First-principles data

Cd6Te5Se in I222 by PBEsol -> energy of mixing ΔE_mix (reference states: CdTe and CdSe, both in space group P3121) 4.931 meV atom⁻¹